## Th(HPO3)2 (space group P-3m1)
r2SCAN+rVV10 results
volume per atom: 14.0 Å³ per atom

## AgAlSeS (space group Cc), (11-1) surface, ending in Ag over S and, on the other side, ending in Se over Al
r²SCAN results
mean surface excess energy per unit area: 0.47 J/m2
tensile surface stress averaged over both faces and all in-plane directions: 0.0 N/m

## tetragonal lanthanum vanadate, O-site vacancy (v(O))
DD-RSH-CAM results
remark: further charges may be stable
ε(+/0) − Ev: 4.59 eV
Ec − ε(+/0): 1.67 eV

## LaCoC₂ (space group Cc), (010) surface, C-terminated, with LaCoC beneath
r²SCAN results
half the trace of the surface stress tensor (tensile positive): -0.1 N/m